DFT results

When a Mg_Rh^0 center (site 4 of 4) in monoclinic Mg-La-Rh compound Mg3LaRh8 (Cm) (36 atoms/cell) is calculated with r2SCAN meta-GGA (remark: doubtful: the result may have an error that comes from the set-up or the analysis), the mean outward shift of the defect site's first shell of neighbours is 0.045 Å.
We ran DFT (PBEsol) on a V_O^0 center (3-fold site) in monoclinic PdAgO2 (palladium silver oxide) (C2/m) (relative to the pure elements, supercell of 24 atoms) and found that its formation energy is 2.02 eV.